Computed values

HSE06 ΔSCF on r2SCAN geometries gives an In atom (with a share of the trapped electrons; neighbours O at 2.19, 2.23, 2.35 and 2.36 Å; nearest metal Zn at 2.69 Å; 3.23 Å from the defect) at interstitial H (charge -1; as a hydroxyl; nearest metals Ga at 2.5 Å, In at 2.6 Å, Zn at 2.8 Å, Zn at 2.9 Å and In at 3.1 Å) in a-InGaZnO4 (remark: not checked against measurements; a learned potential made the glass; it may ionize in a larger cell; metals trap two of the electrons, and in HSE06 such forms are almost never as stable as charge +1; without the cell's charged background, about 0.2 eV higher per unit of positive charge) an In 3d XPS binding energy shift vs. the mean over In atoms in the defect-free film of -0.65 eV.